Simulation summary

r²SCAN predicts that polar orthorhombic (Pca21) HfO2 with Sr on 3.12% of the cation sites and compensating vacancies on 1.56% of the O sites ((001) film at -1% biaxial strain, one quasi-random Hf31SrO63 cell, single domain, axis 1 the long one and 3 along the polarization as counted from fluorite) (remark: not checked against measurements) has an effective piezoelectric coefficient d33,f of a clamped film along the film normal of -2.40 pm/V. ωB97M-V without VV10//ωB97X-D3(BJ) gives gaseous BH(OH2) (name: aquahydridoboron) (remark: not checked against measurements; a structure keeps a stray imaginary mode) an isotropic static electronic polarizability of 6.27 Å³. r²SCAN gives an O atom (bonded to 3 In and 1 Zn; 2.00 Å from the defect) at an O vacancy (charge +2; the missing O was bonded to 3 In and 1 Zn; nearest metals In at 2.1 Å, In at 2.2 Å, Zn at 2.3 Å, In at 2.7 Å and Zn at 3.2 Å) in amorphous In-Zn oxide (In:Zn = 2:1) (remark: not checked against measurements; a learned potential made the glass; includes a lasting rearrangement of the glass; without the cell's charged background, about 0.2 eV higher per unit of positive charge; with the core hole its sign may differ) an initial-state O 1s core-level shift (CLS) from the mean O binding energy in the defect-free film of 0.15 eV and a change in the atom's initial-state O 1s binding energy on introducing the defect of 0.50 eV. r2SCAN+rVV10 predicts that a free-standing (101) film of 6 cation layers cut from rutile (P42/mnm) GeO2 (2×1 cell, with 5 H2O taken up on each face per 46 Å² cell) (remark: not checked against measurements) has a tensile (+) or compressive (−) surface stress along the cell's 8.81 Å axis of -1.80 N/m, an in-plane surface stress normal to the 8.81 Å lattice vector (positive = tensile) of -2.20 N/m and a magnitude of the surface shear stress along the 8.81 Å cell edge of 0.28 N/m. transition-state theory on r2SCAN+rVV10 gives the reaction Mo(CO)5* + H2 → Mo(CO)5(H2) (which leaves the surface) on amorphous SiO2 (4.1 OH/nm²) after the reaction Mo(CO)6 → Mo(CO)5* + CO (1.45 nm² slab cell, gas phase at 10 Pa) (remark: not checked against measurements; one patch of a glass that a learned potential made; the slab has a lower form) a log10 of the net turnover frequency in s⁻¹ at 150 °C, neglecting competing reactions of -1.0, a log10 of the net turnover frequency in s⁻¹ at 250 °C, neglecting competing reactions of 0.2, a log10 of the net turnover frequency in s⁻¹ at 350 °C, neglecting competing reactions of 0.9 and a log10 of the net turnover frequency in s⁻¹ at 450 °C, neglecting competing reactions of 1.4. GGA-PBEsol predicts that tetragonal (P42/nmc) Hf0.5Zr0.5O2 with uncompensated vacancies on 1.56% of the O sites (stress-free, one quasi-random Hf16Zr16O63 cell) (remark: not checked against measurements) has a shortest cell edge in the pseudocubic setting of 5.055 angstrom, a length of the middle pseudocubic axis of 5.055 angstrom and a largest pseudocubic lattice parameter of 5.168 angstrom. ωB97M-V//ωB97X-D3(BJ) gives the gas-phase dissociation Rh(C5Me5)(C2H4)⁺ → Rh(C2H4) + C5Me5⁺ (remark: not checked against measurements) a dissociation energy D_0 of 4.06 eV. PBEsol ΔSCF on r2SCAN+rVV10 geometries gives an N atom (bonded to 2 C and Si, and to Ru of the surface; one of 2 alike) of intact adsorbed SiH2(NMe2)2 on bare RuAl(110) surface (adsorbed at an areal density of 1.00/nm²) (remark: not checked against measurements; at best metastable, as a reacted form is lower) a core-level N 1s binding-energy shift (relative to N bonded to 2 C and Si in gaseous SiH2(NMe2)2, after adding the adsorbate-free surface's work function) of -0.90 eV. PBEsol ΔSCF on r2SCAN+rVV10 geometries predicts that a C atom (bonded to H, N and C; one of 2 alike) of intact adsorbed pyridine on amorphous HfO2 surface at a coverage of 6.7 F atoms per nm² (adsorbed at an areal density of 0.84/nm²) (remark: its lab check passed, but had no case like this; one small patch, and a learned potential made the glass; the surface is metastable, as it has a lower form) has a binding energy E_b of the carbon 1s level with respect to the vacuum level of the surface without adsorbates (calibrated to one measured line) of 291.56 eV. LAK on r2SCAN geometries gives β-phase Ga2O3 (C2/m) at a doping level of 1.6×10²¹ cm⁻³ (I substituting for 2.78% of the O atoms) (periodic array of neutral dopants, site beside 3 Ga (1 of them tetrahedral), at the undoped r2SCAN lattice, no spin-orbit coupling) (remark: not checked against measurements; forms that distort the whole host were lower; the valence band edge is ill-defined) a computed mean energy of the I p level in the gap (above the valence band edge) of 0.52 eV, a computed bottom of the I p level in the gap (above the valence band edge) of 0.14 eV, a computed top of the I p level in the gap (above the valence band edge) of 0.81 eV, an occupied fraction of the I p-like level inside the energy gap of 100 % and a share on I of the I p level in the gap of 37 %. DFT-LDA gives a perovskite-type SrTiO3/BaTiO3 superlattice with (110) interfaces (1 and 1 cation planes in turn, stress-free, space group Pm, pseudocubic axes a ≤ b, single domain at 0 K and fixed strain) (remark: the same calculation in r2SCAN+rVV10 missed its lab check; the cell is polar, so this may be a frozen ferroelectric's response; omits the quantum motion that keeps real SrTiO3 non-polar) an orientationally averaged static dielectric constant of 334, a static permittivity ε_⊥ perpendicular to the layers of 122, a static k-value in the a direction of 167, a b-axis static dielectric constant of 167 and an ε_c(0) of 670. r2SCAN+rVV10 with PBEsol's Born charges and ε∞ predicts that (Y, H) co-doped anatase TiO2 (1 Y_Ti + 1 H_i in 8 f.u.) (most stable configuration found, cell and ions fully relaxed, P1 symmetry, ideal anatase axes (a ≤ b), single-domain response at fixed strain, T = 0 K) (remark: this method missed its lab check; the cell is polar, so this may be a frozen ferroelectric's response) has an ε_r along b between E = −1 and +1 MV/cm of 72.0, a P_ind along b (E = 1 MV/cm, stiffer sense) of 5.58 μC/cm², a stored energy density ∫E dP from 0 to 1 MV/cm along b, on the stiffer side of the P–E curve of 2.41 J/cm³, an induced polarization along b at 1 MV/cm for the field polarity with the larger response of 6.99 μC/cm² and a volumetric capacitive energy density at 1 MV cm⁻¹ along b, for the field sign giving the larger induced polarization of 2.85 J/cm³. r2SCAN+rVV10 predicts that AlCl3 adsorbate on Si(111) with a complete Si–H termination layer (molecular adsorption, coverage 0.87 nm⁻²) has an E_def(surface) of 0.07 eV, an E_def(adsorbate) of 0.15 eV, an E_int between the deformed adsorbate and surface of -0.84 eV, a non-local dispersion part of the adsorption energy of -0.26 eV, a change in zero-point energy upon adsorption of 0.02 eV and a largest harmonic wavenumber of the adsorbed species of 581 cm-1. HSE06 + Boltzmann transport with a constant mean free path gives TiZrTe4 [P2/m, No. 10] (structure optimized with r2SCAN, axes chosen so that a > c > b) (remark: the same calculation in r2SCAN missed its lab check; without dispersion, so weakly bound layers or chains may lie too far apart; so anisotropic that a polycrystal's value can lie far from the mean) an orientation-averaged normal Hall coefficient at 295 K (low field, negative for n-type conduction) of -61.4 ×10⁻¹⁰ m³/C. HSE06 + Boltzmann transport with a constant mean free path predicts that A15 SnTa3 (geometry optimized at the r²SCAN level) (remark: the same calculation in r2SCAN missed its lab check) has an apparent carrier concentration from the magnitude of the mean Hall coefficient at 295 K of 1.59 ×10²² cm⁻³ and a μ_H(295 K) per nm of mean free path of 3.22 cm²/(V s). r²SCAN gives aluminum-site germanium (Ge_Al) in TiAl3 (titanium trialuminide) [I4/mmm, No. 139] (most favorable crystallographically distinct site) a Ge Bader charge of -1.25 e, a local magnetic moment on Ge of 0.0 Bohr magnetons, a relaxation volume of -0.8 Å³, a shortest germanium-titanium distance of 2.63 angstrom and a shortest germanium-aluminum distance of 2.90 angstrom.